Computed values

## the reaction Rh(acac)* + O* → Rh* + CH3C(O)2CHC(CH3)O* on Rh(100), acac: acetylacetonate
optB88-vdW//rev-vdW-DF2 results
remark: the same calculation in rev-vdW-DF2 missed its lab check
barrier height from the separately adsorbed reactants: 1.41 eV